Calculated properties

r2SCAN predicts that the bismuth iridium oxide BiIr2O6 (space group P-31m) has an electron mass (in the ab plane) of 7.7 m_e and an electron mass (along c) of 7.1 m_e.